We ran transition-state theory on rev-vdW-DF2//r²SCAN+rVV10 on the reaction SnH2* → Sn* + H2(g) (elimination from an adsorbed fragment; the group's H leaves with one of its own H atoms) bridging neighbouring atoms of two dimers in one row (Ge and Ge) on H/Ge(001)-(2×1), H-covered everywhere but the reaction site (2.56 nm² cell) (remark: not checked against measurements) and found that its log10 k (k in s⁻¹) at 300 °C is 1.8, its log10 k (k in s⁻¹) at 400 °C is 3.5 and its log10 k (k in s⁻¹) at 500 °C is 4.8.
When the [Ti(H₂PO₄)(OH)(H₂O)₄]⁺ cation in water (octahedral, doublet, ligand bound by 1 phosphoryl O, protonated at phosphoryl O ×2; ligand, in any protonation state: phosphate) is calculated with B3LYP-D4/C-PCM with no outer waters, the r(Ti–O_phosphoryl) is 2.051 Å, the bond length R(Ti–OH) is 1.831 Å, the shortest Ti–OH2 bond length is 2.108 Å and the maximum Ti–O distance to coordinated water is 2.202 Å.
We ran RPBE on an isolated Ag adatom on Au(111) under 1.5% biaxial compressive strain (remark: the same calculation in r2SCAN+rVV10 missed its lab check on metal adatoms) and found that its adatom adsorption energy, E_ads = E(slab+atom) − E(slab) − E(atom) is -1.566 eV.
When cyclo[C(CF₃)CHC(CF₃)OSiHO]* + * → cyclo[C(CF₃)CHC(CF₃)OSiO]* + H* over Ir(111) is calculated with harmonic transition-state theory on RPBE//rev-vdW-DF2 (remark: the saddle is mainly another motion than the bond's breaking), the log10 of the forward rate constant in s⁻¹ at 200 °C is 8.2, the log10 of the forward rate constant in s⁻¹ at 300 °C is 9.1, the log10 of the forward rate constant in s⁻¹ at 400 °C is 9.7 and the log₁₀(k_−1/s⁻¹), reverse step, per site with θ = 1 for each reacting adsorbate, T = 300 °C is 7.5.
We ran RPBE on a single Al atom adsorbed at the B step edge (triangular microfacet) of Pd(111) (remark: the same calculation in r2SCAN+rVV10 missed its lab check on metal adatoms; the adatom is metastable, as it's lower once it enters or rearranges the surface; the slab's magnetism may be an artefact) and found that its step-foot adsorption energy, E_ads = E(slab+atom) − E(slab) − E(atom) is -5.025 eV.
When the complex formed by a gallium atom occupying an indium lattice site and a carbon atom occupying an oxygen lattice site in bixbyite indium oxide (in its lowest form at each charge) is calculated with DD-r²SCAN (remark: the supercell may bias an open shell's anisotropy; not checked against measurements), the lowest diagonal component of the elastic dipole tensor in its principal axes, for charge state +3 and a Fermi level at the valence band edge (positive if it swells the crystal) is 8.2 eV, the median eigenvalue of Pij for q = +3 and EF = Ev (positive = lattice expansion) is 13.4 eV and the largest eigenvalue of the defect force-dipole tensor at charge +3, with the Fermi level at the valence band edge (positive when the defect expands the lattice) is 23.0 eV.
We ran r²SCAN on HSE06 geometries on the complex formed by interstitial fluorine and a titanium atom occupying a silicon lattice site in 4H-silicon carbide (4H polytype, charge 0, spin 1/2, on the quasi-cubic site of Si, about Cs symmetry, nucleus: C with 4 Si at 1.86 to 1.89 Å, 3.86 Å from the atom with the most spin, mean of 2 alike) (remark: this charge is never the stable one; in a test radical the isotropic part was over 25% off the all-electron value) and found that its ¹³C isotropic hyperfine parameter a_iso is 20.0 MHz and its anisotropic ¹³C HFC A_aniso (A∥ = A_iso + 2A_aniso) is 0.79 MHz.
We ran rev-vdW-DF2 on the band of the wag of CH2 bonded to C and Si (mixed with the rock of CH3 bonded to C; one mode per cell) at the reacting site after the step O-H* + Si(nPr)Cl3 → O-Si(nPr)Cl2* + HCl on (101) surface of α-cristobalite SiO₂ with 4.9 Q³ silanols/nm² (1.6 nm² cell) (remark: not checked against measurements; the product may have lower forms) and found that its infrared band strength per cell for out-of-plane polarisation is 3.0 km/mol.
When an extra La atom in amorphous Ru72B28 (relaxed from the largest voids, mean over sites) is calculated with DFT-r2SCAN (remark: not checked against measurements; a learned potential made the glass), the formation energy in the La-rich limit (bulk La reference) is 0.64 eV.
When cleavage through a sheet of La on Rh sites in the (111) plane of rhodium (Fm3̄m, no. 225) (4.0 La per nm² or 1 per 4 primitive cells of the plane, neutral cell, cut between atomic planes 2.19 Å apart) is calculated with DFT-r2SCAN (remark: r2SCAN probably overstates the clean faces' magnetism), the largest magnetic moment on any atom after rigid separation by 2.2 Å is 0.47 μ_B and the maximum atomic moment m_max in the large-separation limit of rigid cleavage is 0.51 μ_B.
We ran DFT-r2SCAN on vacancy-mediated migration of indium in niobium nitride (P6̄m2, no. 187) (on Nb's site, paired with a vacancy of Nb) and found that its net Bader charge of the In atom in the transition state is 1.34 e, its local magnetic moment on In in the transition state is 0 μ_B, its relaxation volume at the saddle point is 1.6 Å³, its minimum In-N distance at the transition state is 2.28 Å and its minimum In-Nb distance at the transition state is 2.87 Å.
We ran DFT-PBEsol on Ge diffusion along the Σ11 (113)[11̄0] symmetric tilt grain boundary in fcc Cu (remark: the same calculation in r2SCAN missed its lab check) and found that its energy barrier for migration along [11̄0] of the pair formed by Ge on a Cu site and a Cu vacancy is 0.43 eV and its energy barrier for migration along [332̄] of the pair formed by Ge on a Cu site and a Cu vacancy is 0.90 eV.
We ran harmonic transition-state theory on rev-vdW-DF2 on adsorbed Si₂H₆ reacting with adsorbed Cl to give adsorbed SiH₃SiH₂ plus adsorbed HCl on the Si-terminated (111) surface of NiSi₂ precovered with 8.7 Cl per nm² (1.15 nm² cell) (remark: this method missed its lab check on clean surfaces' barriers; the surface itself rearranges; the layer rearranges into a higher form than its reference, and a lower one may exist; the barrier may be too high, as the path starts above the reactants' lowest state; a lower path, on which other bonds change too, may exist) and found that its lg(kf/s⁻¹) at 200 °C, site-normalised, unit coverages is -16.3, its lg(kf/s⁻¹) at 300 °C, site-normalised, unit coverages is -11.6, its lg(kf/s⁻¹) at 400 °C, site-normalised, unit coverages is -8.3 and its log₁₀(k_−1/s⁻¹), reverse step, per site with θ = 1 for each reacting adsorbate, T = 300 °C is -6.3.
When substitutional Be on the Ru site in amorphous Ru₇₂B₂₈ (mean over sites) is calculated with PBEsol on r²SCAN geometries (remark: not checked against measurements; a learned potential made the glass), the substitution energy with bulk Be and bulk Ru as reference states is -0.53 eV.
When Al(CH₃)Br* → Al(CH₃)* + Br* over the clean Al-terminated D023-ZrAl₃(110) surface is calculated with rev-vdW-DF2, the length of the breaking Al-Br bond in the transition state is 3.05 Å, the magnitude of the imaginary vibrational wavenumber at the saddle point, slab kept rigid is 45 cm⁻¹, the net Bader charge on the adsorbate in the activated complex is -0.71 e and the E_ZPE(TS) − E_ZPE(IS) is -0.01 eV.
When the reaction N2H4* → 2 NH2* on Mo(110) precovered with 2.9 (CH3)3CN per nm² (1.75 nm² cell) is calculated with optB88-vdW//rev-vdW-DF2 (remark: not checked against measurements), the reaction energy for separately adsorbed reactants and products is -2.93 eV.